compound & system & theory & mode 1 harmonic frequency (6 modes sorted low to high) [1/cm] & mode 2 harmonic frequency (6 modes sorted low to high) [1/cm] & mode 3 harmonic frequency (6 modes sorted low to high) [1/cm] & mode 4 harmonic frequency (6 modes sorted low to high) [1/cm] & mode 5 harmonic frequency (6 modes sorted low to high) [1/cm] & mode 6 harmonic frequency (6 modes sorted low to high) [1/cm] \\
\hline
gaseous CrCl3 & name: chromium trichloride & ωB97X-D3(BJ) & 70 & 107 & 108 & 387 & 511 & 511 \\